Computed values

According to MACE-MPA-0 (machine-learned potential), Ba replacing K in potassium chloride [Pm$\bar{3}$m, no. 221] (site fraction 1/16) has a substitution energy of -0.80 eV.

According to PBEsol, the (010) surface of ZrPtSi [Pnma] (3.9 Å film) has a calculated E$_{gap}$ of 0.00 eV.

According to LAK, a neutral P vacancy defect (site 2 of 3) in a sheet of silicon phosphide (36-site supercell) (remark: doubtful) has a WF of 5.52 eV.

According to LDA, the (010) surface plane of anticotunnite sodium sulfide (film thickness 4.3 Å) has an electron affinity of 1.85 eV.